First-principles data

r²SCAN gives an H atom (neighbours In at 1.92 Å (which has 5 O), In at 1.97 Å (5 O); nearest O at 2.69 and 2.74 Å) at interstitial H (charge -1; as H on metal; nearest metals In at 1.9 Å, In at 2.0 Å, Zn at 3.3 Å, Zn at 3.3 Å and Ga at 3.3 Å) in InGaZnO4 in the amorphous state (remark: such values missed their lab check, which had only other elements; a learned potential made the glass; usually not the lowest form at this charge) a quadrupole coupling C_Q of ²H of 0.052 MHz and a field-gradient asymmetry η of 0.23. HSE06 on r2SCAN geometries gives an H atom (neighbours Zn at 1.67 Å (which has 3 O), In at 1.88 Å (4 O); nearest O at 2.71 and 2.73 Å) at interstitial H (charge -1; as H on metal; nearest metals Zn at 1.7 Å, In at 1.9 Å, Zn at 2.7 Å, Ga at 2.9 Å and Zn at 3.4 Å) in amorphous In-Ga-Zn oxide (In:Ga:Zn = 1:1:2) (remark: such values missed their lab check, which had only other elements; a learned potential made the glass; usually not the lowest form at this charge; includes a lasting rearrangement of the glass) a quadrupole coupling C_Q of ²H of 0.064 MHz and a field-gradient asymmetry η of 0.28. HSE06 on r2SCAN geometries predicts that an H atom (neighbours Zn at 1.67 Å (which has 3 O), Zn at 1.71 Å (4 O); nearest O at 2.45 and 2.56 Å) at interstitial H (charge -1; as H on metal; nearest metals Zn at 1.7 Å, Zn at 1.7 Å, Zn at 2.5 Å, Zn at 2.7 Å and Zn at 2.8 Å) in indium zinc oxide (amorphous, 1 In per 3 Zn) (remark: such values missed their lab check, which had only other elements; a learned potential made the glass; usually not the lowest form at this charge) has a quadrupole coupling C_Q of ²H of 0.056 MHz and a field-gradient asymmetry η of 0.47. r²SCAN gives an H atom (of a hydroxyl; nearest O at 0.976 and 2.44 Å; its O has Ga at 2.06 Å (which has 5 O), Zn at 2.07 Å (4 O), In at 2.36 Å (5 O); H at 1.70 Å) at an O vacancy holding two H (charge +2; as one H on metal and a hydroxyl; the missing O was bonded to 1 In, 1 Ga and 1 Zn; nearest metals Ga at 2.1 Å, Zn at 2.5 Å, In at 2.7 Å, Zn at 3.3 Å and Ga at 3.5 Å) in amorphous In-Ga-Zn oxide (In:Ga:Zn = 1:3:6) (remark: such values missed their lab check, which had only other elements; a learned potential made the glass) a quadrupole coupling C_Q of ²H of 0.267 MHz and a field-gradient asymmetry η of 0.04. LAK on r2SCAN geometries predicts that an H atom (neighbours Ga at 1.63 Å (which has 4 O), In at 2.32 Å (5 O); nearest O at 2.58 and 2.59 Å) at an O vacancy holding one H (charge -1; as H on metal; the missing O was bonded to 3 In and 1 Ga; nearest metals Ga at 1.7 Å, In at 2.4 Å, In at 2.6 Å, In at 2.9 Å and In at 3.4 Å) in amorphous In-Ga-Zn oxide (In:Ga:Zn = 3:1:1) (remark: such values missed their lab check, which had only other elements; a learned potential made the glass; it may ionize in a larger cell; metals trap two of the electrons, and in HSE06 such forms are almost never as stable as charge +1; includes a lasting rearrangement of the glass) has a quadrupole coupling C_Q of ²H of 0.060 MHz and a field-gradient asymmetry η of 0.21. LAK on r2SCAN geometries gives an H atom (neighbours Zn at 1.63 Å (which has 3 O), Zn at 1.67 Å (3 O); nearest O at 2.60 and 2.72 Å) at interstitial H (charge -1; as H on metal; nearest metals Zn at 1.6 Å, Zn at 1.7 Å, Ga at 3.1 Å, In at 3.3 Å and In at 3.3 Å) in amorphous In-Ga-Zn oxide (In:Ga:Zn = 3:1:2) (remark: such values missed their lab check, which had only other elements; a learned potential made the glass; usually not the lowest form at this charge) a quadrupole coupling C_Q of ²H of 0.065 MHz and a field-gradient asymmetry η of 0.53. HSE06 on r2SCAN geometries predicts that an H atom (neighbours Zn at 1.60 Å (which has 3 O), In at 2.05 Å (5 O); nearest O at 2.66 and 2.81 Å) at an O vacancy holding one H (charge +1; as H on metal; the missing O was bonded to 3 In and 1 Zn; nearest metals Zn at 1.8 Å, In at 2.2 Å, In at 2.3 Å, In at 2.5 Å and In at 3.6 Å) in a-In–Ga–Zn–O with cation ratio In:Ga:Zn = 5:1:3 (remark: such values missed their lab check, which had only other elements; a learned potential made the glass) has a quadrupole coupling C_Q of ²H of 0.060 MHz and a field-gradient asymmetry η of 0.36. LAK on r2SCAN geometries predicts that an H atom (neighbours Ga at 1.56 Å (which has 3 O), Zn at 1.91 Å (3 O); nearest O at 2.53 and 2.68 Å) at an O vacancy holding one H (charge +1; as H on metal; the missing O was bonded to 1 In, 1 Ga and 2 Zn; nearest metals Ga at 1.7 Å, Zn at 2.1 Å, Zn at 2.3 Å, In at 2.8 Å and Ga at 3.5 Å) in a-In–Ga–Zn–O with cation ratio In:Ga:Zn = 1:3:2 (remark: such values missed their lab check, which had only other elements; a learned potential made the glass) has a quadrupole coupling C_Q of ²H of 0.090 MHz and a field-gradient asymmetry η of 0.12. HSE06 on r2SCAN geometries predicts that an H atom (neighbours In at 1.98 Å (which has 5 O), In at 2.01 Å (5 O); nearest O at 2.44 and 2.48 Å) at interstitial H (charge -1; as H on metal; nearest metals In at 2.0 Å, In at 2.0 Å, In at 2.5 Å, In at 3.0 Å and Zn at 3.1 Å) in a-In–Ga–Zn–O with cation ratio In:Ga:Zn = 10:1:1 (remark: such values missed their lab check, which had only other elements; a learned potential made the glass; usually not the lowest form at this charge; the sign means little, as η is near 1) has a quadrupole coupling C_Q of ²H of 0.030 MHz and a field-gradient asymmetry η of 0.91. LAK on r2SCAN geometries predicts that an H atom (neighbours In at 1.85 Å (which has 4 O), In at 2.13 Å (5 O); nearest O at 2.52 and 2.56 Å) at an O vacancy holding two H (charge 0; as two H on metals; the missing O was bonded to 1 In, 1 Ga and 1 Zn; nearest metals Zn at 1.9 Å, Ga at 1.9 Å, In at 2.3 Å, Zn at 3.4 Å and Zn at 3.5 Å) in a-In–Ga–Zn–O with cation ratio In:Ga:Zn = 5:1:6 (remark: such values missed their lab check, which had only other elements; a learned potential made the glass) has a quadrupole coupling C_Q of ²H of 0.055 MHz and a field-gradient asymmetry η of 0.17. LAK on r2SCAN geometries gives an H atom (of a hydroxyl; nearest O at 0.978 and 1.80 Å; its O has Ga at 1.85 Å (which has 4 O), Ga at 2.10 Å (5 O)) at interstitial H (charge -1; as a hydroxyl; nearest metals Ga at 2.4 Å, Ga at 2.6 Å, Ga at 2.7 Å, Ga at 2.8 Å and Ga at 2.9 Å) in Ga2O3 in the amorphous state (remark: such values missed their lab check, which had only other elements; a learned potential made the glass; metals trap two of the electrons, and in HSE06 such forms are almost never as stable as charge +1; includes a lasting rearrangement of the glass) a quadrupole coupling C_Q of ²H of 0.245 MHz and a field-gradient asymmetry η of 0.05. r²SCAN predicts that an H atom (of a hydroxyl; nearest O at 0.986 and 1.69 Å; its O has In at 2.24 Å (which has 5 O), In at 2.29 Å (6 O), In at 2.31 Å (5 O)) at an O vacancy holding two H (charge +2; as one H on metal and a hydroxyl; the missing O was bonded to 1 In, 1 Ga and 1 Zn; nearest metals Ga at 1.8 Å, Zn at 2.1 Å, In at 2.1 Å, Ga at 3.0 Å and Zn at 3.6 Å) in a-In–Ga–Zn–O with cation ratio In:Ga:Zn = 2:1:1 (remark: such values missed their lab check, which had only other elements; a learned potential made the glass; includes a lasting rearrangement of the glass) has a quadrupole coupling C_Q of ²H of 0.223 MHz and a field-gradient asymmetry η of 0.06. HSE06 on r2SCAN geometries predicts that an H atom (neighbours In at 1.83 Å (which has 4 O), In at 2.23 Å (5 O); nearest O at 2.67 and 2.70 Å) at interstitial H (charge -1; as H on metal; nearest metals In at 1.8 Å, In at 2.2 Å, In at 2.8 Å, In at 3.4 Å and In at 3.5 Å) in In2O3 in the amorphous state (remark: such values missed their lab check, which had only other elements; a learned potential made the glass; usually not the lowest form at this charge) has a quadrupole coupling C_Q of ²H of 0.038 MHz and a field-gradient asymmetry η of 0.40. LAK on r2SCAN geometries predicts that an H atom (neighbours Ga at 1.60 Å (which has 3 O), Ga at 2.12 Å (4 O); nearest O at 2.48 and 2.58 Å) at interstitial H (charge -1; as H on metal; nearest metals Ga at 1.6 Å, Ga at 2.1 Å, Zn at 2.9 Å, Ga at 3.2 Å and Ga at 3.2 Å) in a-In–Ga–Zn–O with cation ratio In:Ga:Zn = 2:1:2 (remark: such values missed their lab check, which had only other elements; a learned potential made the glass; usually not the lowest form at this charge) has a quadrupole coupling C_Q of ²H of 0.080 MHz and a field-gradient asymmetry η of 0.08. r²SCAN predicts that an H atom (of a hydroxyl; nearest O at 0.983 and 2.01 Å; its O has Zn at 2.00 Å (which has 4 O), Zn at 2.07 Å (4 O), In at 2.22 Å (5 O)) at an O vacancy holding two H (charge +2; as one H on metal and a hydroxyl; the missing O was bonded to 1 In and 3 Zn; nearest metals Zn at 1.9 Å, Zn at 2.2 Å, In at 2.3 Å, Zn at 2.8 Å and Zn at 3.1 Å) in indium zinc oxide (amorphous, 1 In per 5 Zn) (remark: such values missed their lab check, which had only other elements; a learned potential made the glass) has a quadrupole coupling C_Q of ²H of 0.241 MHz and a field-gradient asymmetry η of 0.05. r²SCAN gives an H atom (of a hydroxyl; nearest O at 1.019 and 1.58 Å; its O has Ga at 1.87 Å (which has 4 O), In at 2.07 Å (6 O)) at interstitial H (charge +1; as a hydroxyl; nearest metals Ga at 2.4 Å, In at 2.6 Å, In at 2.9 Å, In at 2.9 Å and In at 3.1 Å) in a-In–Ga–Zn–O with cation ratio In:Ga:Zn = 3:2:1 (remark: such values missed their lab check, which had only other elements; a learned potential made the glass; includes a lasting rearrangement of the glass) a quadrupole coupling C_Q of ²H of 0.152 MHz and a field-gradient asymmetry η of 0.12.